Compound & Space group & Case & Theory & Electron affinity χ [eV] \\
\hline
MgO$_2$Zn (11-20) & R3m & thickness t = 8.1 Å & r²SCAN & 3.2 \\
Pb$_2$S$_2$SeSn (010) & Cm & thickness t = 4.3 Å & GGA-PBE & 3.2 \\
zinc telluride (ZnTe) & - & slab cut parallel to the (110) plane, approx. thickness 9 Å, Se instead of the outermost Te & revPBE+D3(BJ) & 3.9 \\
PbSn4Se5 & I4/mmm & (100) surface, 8.5 Å film & HSE03 & 3.6 \\
AsBiLuY (11-20) & R3m & thickness t = 6.3 Å & GGA-PBE & 3.9 \\
magnesium metavanadate (MgV$_2$O$_6$) & C2/m & (110) slab, thickness t = 13.0 Å & GGA-PBEsol & 5.2 \\
AlInP$_2$ (11-20) & P3m1 & thickness t = 6.0 Å & GGA-PBE & 4.4 \\
CsNaCl2 & R-3m & (11-20) surface, 6.7 Å film & SCAN & 1.1 \\